Simulation summary

compound; case; functional; remark; log10(k_reverse [s⁻¹]) at 125 °C, incl. ZPE; log10(k_reverse [s⁻¹]) at 400 °C, incl. ZPE
an O vacancy near the interface of amorphous La2O3 on amorphous SiO2; 5.9 Å into the amorphous SiO2 from interface 1, total charge +1, reaction: Si-H-Si → Si-Si + H on a nearby anion; HSE06 + transition-state theory with a kT/h prefactor; "one path at one site in one model; the products have a lower arrangement; not checked against measurements"; -0.9; 4.9
As dangling bond backed by two Ga and one As, near the Al2O3/As-terminated GaAs(001) interface; 1.2 Å into the GaAs from interface 1, the upper As-terminated (001) face of GaAs against Al2O3, total charge 0, reaction: among the atoms of As• + HCl, a step that breaks Cl-H and forms As-H; RPBE + transition-state theory with a kT/h prefactor; "one path at one site in one model; a more direct path may be much lower; not checked against measurements"; -6.5; 1.7